DFT results

## amorphous SiO<sub>2</sub> with 4.1 Si-CH<sub>3</sub> groups/nm², C atom (in a molecule with no bond to the surface; bonded to 4 C) of intact adsorbed dicobalt hexacarbonyl tert-butylacetylene, adsorbed at an areal density of 0.69/nm²
PBEsol ΔSCF on r2SCAN+rVV10 geometries results
remark: not checked against measurements; one small patch, and a learned potential made the glass
core-level C 1s binding-energy shift (relative to C bonded to 4 C in gaseous CCTBA): -1.00 eV